Compound & Symmetry & Method & Enthalpy of formation [eV/atom] \\
\hline
trigonal SrRhPdO$_6$ & P312 & N12 & -0.95 \\